gamma-indium monoselenide, Pdᵢ by DD-RSH-CAM -> distance from the Pd atom to its nearest neighbour, Se (charge +1) 2.64 Å